Computed values

Q: What does r2SCAN meta-GGA give for LaPd2Au2Zn [Cmmm]?
A: The E_f is -0.69 eV/atom.

Task: estimate the r2SCAN meta-GGA result for LaMnCuSi2 [I-4m2].
Answer: E_f -0.60 eV/atom

Task: estimate the r2SCAN meta-GGA result for Ti3Fe2Ag [P4/mmm].
Answer: E_f -0.12 eV/atom

Task: estimate the r2SCAN+rVV10 result for Cu2InBr8 [C2/m].
Answer: E_f -0.48 eV/atom

Task: estimate the r2SCAN+rVV10 result for K4NaCl5 [R-3m].
Answer: E_f -2.25 eV/atom

Task: estimate the r2SCAN+rVV10 result for C14H13BN6ORuS [P-1].
Answer: E_f -0.06 eV/atom

Q: What does r2SCAN meta-GGA give for Cu2Si [C2/m]?
A: The E_f is 0.05 eV/atom.

Task: estimate the r2SCAN+rVV10 result for KGaCl4 [Pnma].
Answer: E_f -1.78 eV/atom

Q: What does r2SCAN+rVV10 give for Sr12P5N2 [C2/m]?
A: The E_f is -1.02 eV/atom.

Task: estimate the r2SCAN+rVV10 result for In2Te3 [C2/m].
Answer: E_f -0.33 eV/atom
Measurements on In2Te3 (F-43m) find a formation enthalpy of -191.7 kJ/mol.

Q: What does r2SCAN meta-GGA give for Pd4In [C2/m]?
A: The E_f is -0.37 eV/atom.

Q: What does r2SCAN+rVV10 give for TcO2F3 [P-1]?
A: The E_f is -1.92 eV/atom.